Calculations on As2Te2S (space group R-3m, rhombohedral) with optB86b-vdW yield a heat of formation of -0.1 eV/atom.

Calculations on Y3RhSn2 (space group Pnma) with r²SCAN yield a heat of formation of -0.9 eV/atom.

With r²SCAN, we obtain for Cu2Ta4O11 (space group P21/c, monoclinic) a heat of formation of -2.6 eV/atom.

Calculations on half-Heusler FeNiSb with r²SCAN yield a heat of formation of -0.1 eV/atom.

Calculations on BaBeSi (space group P4/nmm, tetragonal) with r²SCAN yield a heat of formation of -0.2 eV/atom.

Calculations on HfSn2O4 (space group P21/c, monoclinic) with r2SCAN+rVV10 yield a heat of formation of -2.4 eV/atom.

With r²SCAN, we obtain for Ca8Gd15CuO32 (space group C2/m, monoclinic) a heat of formation of -3.3 eV/atom.

With r²SCAN, we obtain for SrLa2Ni9In6 (space group P6/mmm, hexagonal) a heat of formation of -0.3 eV/atom.

With r²SCAN, we obtain for K3Ti8O8N4 (space group P-3m1, trigonal) a heat of formation of -2.5 eV/atom.

Calculations on Rh5AgSn2 (space group Cmmm, orthorhombic) with r²SCAN yield a heat of formation of -0.2 eV/atom.

Calculations on Pb2BiVO6 (space group Cmc21) with r²SCAN yield a heat of formation of -1.8 eV/atom.

Calculations on Li3GeBO5 (space group Pna21) with B3LYP yield a heat of formation of -2.3 eV/atom.

With B3LYP, we obtain for Li7Ge2B3O12 (space group I-4, tetragonal) a heat of formation of -2.3 eV/atom.

Calculations on Mo9O23F8 (space group Cm, monoclinic) with r2SCAN+U+rVV10 yield a heat of formation of -2.1 eV/atom.

Calculations on Zn3Al4O9 (space group R3m, rhombohedral) with HSE yield a heat of formation of -2.5 eV/atom.

Calculations on CoFe7Mo12O48 (space group P1, triclinic) with r2SCAN+U yield a heat of formation of -1.8 eV/atom.